vacant O site in low-density amorphous InGaZnO$_{4}$ (mass density 4.75 g/cm³), structure 4, 168 atoms per cell, E$_{F}$ = E$_{C}$, μ = ½E(O$_{2}$) by HSE06 hybrid DFT (remark: a learned potential made the glass; not checked against measurements; corrected for the glass's own relaxation) -> E$_{form}$,min + E$_{mig}$ (long-range), charge +2 4.21 eV